Crystal  Symmetry  Theory  Result
SrHg<sub>3</sub>Ru<sub>4</sub>O<sub>12</sub>  #12  r²SCAN  bulk modulus B 87 GPa
LaDyGe  I4/mmm  r²SCAN  atomic volume 28.4 A^3/atom